Computed values

Formula  Space group  Case  Theory  Strain along the (001) plane normal [%]
Cu2BaSe2  I4/mmm  -1% biaxial strain in the (001) plane  r²SCAN  0.868
rutile stannic oxide  -  +1.5% biaxial strain in the (001) plane  PBEsol  -0.999